{"formula": "Ti_Cu substitutional defect at the Σ5(310)[001] STGB in fcc Cu", "case": "0.20 nm² of boundary per Ti atom, tensile test along the boundary normal at T = 0 K, in-plane lattice constants held fixed, 40-site bicrystal, shortest in-plane dimension 3.6 Å, boundary separation 12 Å", "xc": "DFT-r2SCAN", "remark": "not checked against measurements", "change in the ideal tensile strength from the clean boundary's [%]": 16.1}